Simulation summary

Q: What does r2SCAN give for MgPb4S5 (R-3m)?
A: The electron effective mass is 0.28 mₑ.

Task: estimate the r²SCAN+D3(BJ) result for ZrSn2Se3S3 (R3, no. 146).
Answer: electron effective mass 0.54 mₑ

Task: estimate the PBEsol result for rock-salt RbF (Fm-3m).
Answer: electron effective mass 0.47 mₑ

Task: estimate the r²SCAN+D3(BJ) result for C6HCl2N3O6 (C2, no. 5) (at 1.5 GPa) (remark: doubtful).
Answer: electron effective mass 4.62 mₑ

Task: estimate the HSE06 result for MgCu2TiSe4 (I-4, no. 82) (remark: doubtful).
Answer: electron effective mass 0.97 mₑ

Task: estimate the MS0 result for Rb2LiCrI6 (P-3m1, no. 164) (remark: doubtful).
Answer: electron effective mass 1.06 mₑ

Q: What does SCAN give for ordered Si0.5Ge0.5S2 (I-4, no. 82) (-3% biaxial strain in the (100) plane)?
A: The electron effective mass is 0.91 mₑ.

Task: estimate the PBEsol+D3(BJ) result for KAlSe2 (I4/mcm, no. 140) (+2.4% biaxial strain in the (001) plane, other dimensions held).
Answer: electron effective mass 0.22 mₑ